hexagonal Ag2Th (space group P6/mmm) / DFT-PBE / density 10.67 g/cm³ / cohesive energy 3.96 eV/atom / states at Fermi level 0.53 per eV per atom
orthorhombic W2TiB4 (space group Pmma) / DFT-r2SCAN / density 11.40 g/cm³ / energy above competing phases 6 meV/atom / cohesive energy 7.17 eV/atom / states at Fermi level 0.28 per eV per atom